HSE06 on r2SCAN geometries run on amorphous indium gallium zinc oxide with an atomic ratio of In:Ga:Zn = 1:1:4, O atom (bonded to 4 Zn; 2.95 Å from the defect) at an O vacancy holding one H (charge +1; as H on metal; the missing O was bonded to 1 Ga and 3 Zn; nearest metals Ga at 1.7 Å, Zn at 1.9 Å, Zn at 2.5 Å, Zn at 2.6 Å and Zn at 3.2 Å) (remark: such values missed their lab check; a learned potential made the glass; includes a lasting rearrangement of the glass) finished: quadrupole coupling C_Q of ¹⁷O = -2.36 MHz